DFT results

formula, space group, system, method, remark, result
tetragonal ReRuAlSi₂, #107, -, PBEsol, -, net moment 0.00 μB/atom
Y4O4NF, P-3m1, (0001) surface, r2SCAN+rVV10, -, ionization energy 3.89 eV
tetragonal Ba₂HfO₄, #139, -, HSE06, -, energy of formation -3.23 eV/atom
tetragonal AgCu₂NbTe₄, #111, (001) surface, r²SCAN, may be polar, surface energy 0.45 J/m2
rhombohedral La₄IrCu₂Si₃HCl, #160, -, PBEsol, -, net moment 0.00 μB/atom
orthorhombic ZrMnSi, #62, -, r²SCAN, -, net moment 0.00 μB/atom
trigonal KNaCu₂Se₂, #164, -, HSE06, -, computed least direct gap 1.23 eV; computed band gap with spin-orbit coupling 1.18 eV; density 4.30 g/cm³; energy above competing phases 0 meV/atom
zirconium thallium carbide MAX phase, -, (10-10) surface, r²SCAN, -, work function 3.69 eV
LaTaNi2Si2, P-3m1, -, r²SCAN, -, shear modulus 68 GPa; Young's modulus 174 GPa
monoclinic ReAu₃AlSi, #11, -, r²SCAN, -, energy of formation -0.27 eV/atom
cubic Ba₂HfTiO₆, #225, "neutral O vacancy defect (Vac_O), in the oxygen-rich limit", r2SCAN+U, -, defect formation energy 6.56 eV
monoclinic NiPdTe, #11, -, r2SCAN+rVV10, -, volume 16.4 Å³/atom
rhombohedral Ba₂La₂Bi₃, #166, -, r2SCAN+rVV10, -, volume 45.2 Å³/atom
triclinic AgCu₅Ge₅BO₁₈, #1, -, r2SCAN+U, -, volume 16.4 Å³/atom
Hf2In2N, P-3m1, -, r²SCAN, -, net moment 0.00 μB/atom
tetragonal Ga₄Al₅Sb₉, #119, (101) surface, r2SCAN+rVV10, -, surface energy 0.91 J/m2